Calculated properties

At the r2SCAN+U level, AgBr5CeRb (space group C2/c, monoclinic) shows a mean net atomic charge of Rb from Bader analysis of 0.88 e, a mean net atomic charge of Ag from Bader analysis of 0.51 e, a mean net atomic charge of Ce from Bader analysis of 2.00 e and a mean net atomic charge of Br from Bader analysis of -0.68 e.
At the r2SCAN+U level, CrF6MgRb2 (space group I4/mmm, tetragonal) shows a mean net atomic charge of Rb from Bader analysis of 0.90 e, a mean net atomic charge of Mg from Bader analysis of 1.79 e, a mean net atomic charge of Cr from Bader analysis of 1.61 e and a mean net atomic charge of F from Bader analysis of -0.87 e.